First-principles data

- GaTh2Hf3N3 (Cmcm): r²SCAN bulk modulus K 164 GPa
- Pt8Ge (P-31m), (2-1-11) surface: r²SCAN work function 5.59 eV
- RbNbO3 (rubidium niobate) (#221), (100) slab: r²SCAN+rVV10 (remark: perhaps lowered by a distortion) surface energy σ 0.96 J/m2
- Ca5Lu2O8 (#71): HSE06 calculated energy band gap 4.76 eV
- Li2PbS2 (P-3m1): r²SCAN crystallographic density Dx 4.68 g cm⁻³, energy relative to the most stable decomposition products 27 meV/atom, cohesive energy 3.51 eV per atom
- Rh3Y4 (#220): r²SCAN cell volume per atom 22.5 Å^3/atom
- Ca7O7W (#129): r²SCAN crystallographic density Dx 4.57 g cm⁻³, cohesive energy 5.75 eV per atom, DOS(EF) 0.065 per eV per atom
- Bi2B3Br3 (P1): r²SCAN+rVV10 shear elastic modulus 5 GPa, Young's modulus E 14 GPa